Simulation summary

DFT-PBEsol predicts that NbZn$_2$Mg (space group P4/mmm, no. 123) (on the lattice of NbZn2Al) has a N(E) within ~0.2 eV of E$_F$ of 0.422 states/eV per atom, an average v$_F$ of 4.481 10⁵ m/s, an intraband plasma frequency ω$_p$ (isotropic average) of 4.372 eV, a ħω_p,ab of 4.494 eV, an intraband plasma frequency ω$_p$ (E ∥ c) of 4.117 eV and an orientationally averaged ρλ figure of merit of 14.64 10⁻¹⁶ Ω m². rev-vdW-DF2 predicts that Cd$_2$Hg$_2$SeTe$_3$ (space group Pmm2, no. 25) has an E$_f$ of -0.25 eV atom⁻¹. DFT-r2SCAN gives Cd2SiGePAs3 (space group P1) (on the lattice of Zn2SiGePAs3) a ⟨d$_{NN}$⟩ of 2.304 Å and a ⟨d$_{NN}$⟩ (Cd site, 4-fold coordination) of 2.515 Å. r²SCAN+D3(BJ)-ATM gives RaHfO$_3$ (space group Pm$\bar{3}$m, no. 221) a volume per atom of 14.9 A^3/atom. vdW-DF2 predicts that AlAgCu$_2$ (space group P4mm, no. 99) has an E$_f$ of -0.05 eV atom⁻¹. vdW-DF2 predicts that SrHOBr (space group P6$_3$mc, no. 186) has a lowest optical-branch frequency at the BZ center (negative for an imaginary mode) of 29.32 cm⁻¹. MACE-MPA-0 (machine-learned potential) gives Ba$_2$TeSe$_2$S (space group P1, no. 1) a volume per atom of 35.7 A^3/atom. DFT-PBEsol gives SrTiPt$_2$Al (space group I$\bar{4}$m2, no. 119) a room-temperature resistivity of 84.2 μΩ·cm. DFT-PBEsol predicts that CaLi$_2$In (space group Fm$\bar{3}$m, no. 225) (on the lattice of CaAu2In) has a N(E) within ~0.2 eV of E$_F$ of 0.665 states/eV per atom, an average v$_F$ of 3.966 10⁵ m/s, an intraband plasma frequency ω$_p$ (isotropic average) of 4.097 eV and an orientationally averaged ρλ figure of merit of 14.14 10⁻¹⁶ Ω m². DFT-HSE06 predicts that AgAlSe$_2$O$_8$ (space group C2/m, no. 12) has a calculated band gap of 3.89 eV. WC gives MnCo$_7$ (space group Fm$\bar{3}$m, no. 225) a N(E) within ~0.2 eV of E$_F$ of 1.426 states/eV per atom, a DOS spin polarization near E$_F$ of -32.14 % and a largest local spin magnetic moment μ$_{spin}$ of 2.479 μB. DFT (LDA) gives Sn$_2$Si$_2$CGe$_3$ (space group Amm2, no. 38) a volume per atom of 20.5 A^3/atom.